Simulation summary

- Mn5Si3-type Y<sub>5</sub>Si<sub>3</sub> (0001)/fcc Au (111) interface: r²SCAN+rVV10 separation work 3.22 J m-2, smallest cross-interface atomic separation 2.45 Å, contact potential -2.83 eV
- CaCu5-type ThIr<sub>5</sub> (10-10)/chalcopyrite MgGeP<sub>2</sub> (101) interface: r²SCAN+rVV10 (remark: this method failed a lab check: work of separation) separation work 2.96 J m-2
- Fm-3m NbN(100) on P2/c ScNbO4(010): r²SCAN+rVV10 (remark: this method failed a lab check: work of separation) separation work 1.47 J m-2
- tetragonal YSi<sub>2</sub> (001)/monoclinic Al<sub>2</sub>O<sub>3</sub> (100) interface: r²SCAN+rVV10 (remark: this method failed a lab check: work of separation) separation work 0.356 J m-2
- a-Sc<sub>0.7</sub>Sn<sub>0.3</sub>O<sub>1.65</sub>/4H-SiC interface: r²SCAN with hybrid band edges (remark: a learned potential made the glass) hole injection barrier 1.75 eV
- hexagonal BaAg<sub>5</sub> (11-21)/Td-WTe<sub>2</sub> (001) interface: r²SCAN+rVV10 separation work 0.818 J m-2, smallest cross-interface atomic separation 2.88 Å, contact potential -1.36 eV
- hexagonal Hf<sub>2</sub>S (0001)/cubic Y<sub>2</sub>O<sub>3</sub> (110) interface: r²SCAN+rVV10 smallest cross-interface atomic separation 2.03 Å, interface dipole 3.16 eV
- Al<sub>2</sub>Au<sub>2</sub>Sr (116) surface (space group I4/mmm): DFT (r2SCAN) surface energy γ 1.02 J m-2